| Compound | Case | Theory | Remark | Reaction energy relative to isolated adsorbed species, without coadsorbate interactions [eV] |
|---|---|---|---|---|
| reaction AlH(acac)* → Al(acac)* + H* on Al/Ni-terminated NiAl(110) | acac: acetylacetonate | rev-vdW-DF2 | this method puts whole depositions too far uphill | -0.06 |